Computed values

Formula; Space group; Case; Functional; Remark; Result
Zn2Cd2SSe2Te; Cm; -; SevenNet-0 (machine-learned potential); -; bulk modulus K 47 GPa
CsKPtC2; P3m1; -; DFT (r2SCAN); -; highest phonon frequency at q = 0 for the cell used in the calculation 1842 cm⁻¹
CoPdNi4; P3m1, #156; -; r²SCAN+rVV10; -; total magnetic moment per atom 0.9 Bohr magnetons per atom
ordered Sr1.5Ca0.5Cu; P4/mmm, #123; -; SevenNet-0 (machine-learned potential); -; bulk modulus K 22 GPa
TaWMoAs3; R3, #146; on the lattice of TaWMoP3; DFT (PBEsol); -; ρ × λ parallel to the c axis 8.575 10⁻¹⁶ Ω m²
Ca3W2As6; I4/mmm; -; hybrid DFT (HSE06); -; formation energy per atom -0.4 eV/atom
Au2GeSSe2; Imm2, #44; -; optB88-vdW; doubtful: it includes the strain energy of another functional's geometry; formation energy per atom 0.0 eV/atom
CaLaRu2Sn2; P4mm, #99; -; DFT-LDA; -; volume per atom 23 Å^3/atom